DFT results

HSE06 predicts that the Ru_{Ag} defect in chalcopyrite AgAlSe2 (substitution level 1/10) has a substitution energy of 1.82 eV. HSE06 gives the monoclinic Hf5C4N(100) surface (space group C2/m) (4.7-Å-thick slab) a WF of 4.34 eV. N12 gives RuCo2Ni (space group P-6m2) a density of electronic states g(E) within roughly 0.4 eV on either side of the Fermi level of 1.403 states/eV per atom, a spin polarisation near the Fermi level of -29.45 % and a maximum spin magnetic moment on a single atom of 1.324 μB. optB88-vdW gives MnPt2Zn8 (space group Immm) (remark: not the ground state) a density of electronic states g(E) within roughly 0.4 eV on either side of the Fermi level of 0.393 states/eV per atom, a spin polarisation near the Fermi level of -21.42 % and a maximum spin magnetic moment on a single atom of 3.141 μB. HSE06 gives the orthorhombic rubidium palladium phosphide Rb2PdP2(100) surface (space group Cmcm) (13.0-Å-thick slab) (remark: doubtful: it includes the strain energy of another functional's geometry) a surface energy σ of 0.33 J/m2. LDA gives the As_{Se} defect (site 2 of 3) in monoclinic mercury zinc selenide HgZn2Se3 (space group Cc) (substitution level 1/18) (remark: doubtful: it includes the strain energy of another functional's geometry) a substitution energy of 1.64 eV. r2SCAN gives monoclinic barium strontium tin antimonide Ba2SrSn2Sb4 (space group C2/m) a calculated band gap E_g of 0.00 eV. HSE06 gives the hexagonal Y-Ni-In compound Y3NiIn5(10-10) surface (space group P-62m) (19.1-Å-thick slab) a WF of 3.72 eV. PBEsol gives the tetragonal Y-Pt-Zn compound Y5PtZn4(101) surface (space group P4/mmm) (10.4-Å-thick slab) a WF of 3.40 eV. HSE06 gives a neutral Sc vacancy in MgScNi4 (space group F-43m) (24-atom cell) a density of electronic states g(E) within roughly 0.4 eV on either side of the Fermi level of 0.648 states/eV per atom. r2SCAN+rVV10 predicts that a 2D sheet of monoclinic hafnium platinum sulfide Hf4PtS10 (space group C2/m) (2 layers thick) has a calculated smallest valence-to-conduction band gap at the same k-point of 1.608 eV. r2SCAN+D3(BJ) predicts that the neutral S_{Pt} defect (next to 3 S and 3 Se) in monoclinic SnPt3S4Se4 (space group Cm) (36-site supercell, all Δμ = 0 relative to the elemental phases) (remark: doubtful: it includes the strain energy of another functional's geometry) has a formation enthalpy of 2.56 eV. r2SCAN+rVV10+SOC gives the neutral Sc_{Cu} defect in orthorhombic Sc2ZrNiCu2Al3 (space group Amm2) (36-site supercell, all Δμ = 0 relative to the elemental phases) (remark: doubtful: it includes the strain energy of another functional's geometry) a formation enthalpy of 2.50 eV. HISS+SOC predicts that a (100) film of IrZn8 (about 8 Å thick ({110} on the underlying cubic axes), with Ag for the outermost Zn) has a WF of 4.16 eV. r2SCAN predicts that the tetragonal hafnium titanium indium carbide Hf2Ti4In2C(101) surface (space group I4/mmm) (14.7-Å-thick slab) has a calculated band gap E_g of 0.00 eV. HSE06 gives a (11-20) thin film of Ir-Rh-Ni-Al compound IrRhNi2Al4 (roughly 8 Å in thickness, a {110} face of the cubic parent, outermost aluminum substituted with gallium) a WF of 4.93 eV. r2SCAN+D3(BJ)-ATM gives Ga substituting for Zn in LaPt2Zn2 (space group I4/mmm) (25% Ga) a density of electronic states g(E) within roughly 0.4 eV on either side of the Fermi level of 0.469 states/eV per atom. PBEsol gives the trirutile NiTa2O6(001) surface (4.5-Å-thick slab) an ionization potential (IP) of 8.09 eV. PBEsol gives the tetragonal Zr-Ag-Al compound Zr2AgAl2(100) surface (space group P4/mbm) (16.6-Å-thick slab) a density of electronic states g(E) within roughly 0.2 eV on either side of the Fermi level of 0.624 states/eV per atom. optPBE-vdW gives Ba2Ag3ZnAl4 (space group P-4m2) a density of electronic states g(E) within roughly 0.4 eV on either side of the Fermi level of 0.628 states/eV per atom. rMS-RPBEl predicts that the Sn_{Si} defect in tetragonal yttrium gold silicide YAu2Si2 (space group I4/mmm) (substitution level 1/10) (remark: doubtful: it includes the strain energy of another functional's geometry) has a substitution energy of 0.51 eV. r2SCAN gives the Bi_{Si} defect (site 2 of 2) in coesite (SiO2) (substitution level 1/8) a substitution energy of 7.82 eV. r2SCAN predicts that Nb3W13 (space group Amm2) has a density ρ of 17.02 g/cm^3, a mean nearest-neighbor separation of 2.752 angstrom, a length of lattice vector a of 6.382 angstrom, a unit-cell edge length b of 9.033 angstrom, a unit cell dimension c of 9.033 angstrom and a mean Nb–neighbor distance (8 nearest neighbors) of 2.778 angstrom. r2SCAN+D3(BJ) gives the S_{O} defect (site 3 of 8) in monoclinic magnesium zinc oxide Mg7ZnO8 (space group Cm) (substitution level 1/32) (remark: doubtful: it includes the strain energy of another functional's geometry) a substitution energy of 3.03 eV.